Calculated properties

According to HSE06 on r2SCAN geometries, a Zn atom (bonded to 4 O; 2.62 Å from the defect) at interstitial H (charge -1; as a hydroxyl; nearest metals Ga at 2.4 Å, In at 2.5 Å, Ga at 2.5 Å, Zn at 2.6 Å and Zn at 2.6 Å) in amorphous In-Ga-Zn oxide (In:Ga:Zn = 5:1:6) (remark: such values missed their lab check; a learned potential made the glass; it may ionize in a larger cell; metals trap two of the electrons, and in HSE06 such forms are almost never as stable as charge +1; includes a lasting rearrangement of the glass) has a ⁶⁷Zn NQCC (C_Q) of -5.6 MHz.
According to HSE06 on r2SCAN geometries, a Zn atom (bonded to 4 O; 3.10 Å from the defect) at an O vacancy holding one H (charge -1; as H on metal; the missing O was bonded to 3 In; nearest metals In at 1.9 Å, In at 2.0 Å, In at 2.7 Å, Zn at 3.0 Å and Zn at 3.1 Å) in indium zinc oxide (amorphous, 2 In per 1 Zn) (remark: such values missed their lab check; a learned potential made the glass; it may ionize in a larger cell; metals trap two of the electrons, and in HSE06 such forms are almost never as stable as charge +1) has a ⁶⁷Zn NQCC (C_Q) of 29.0 MHz.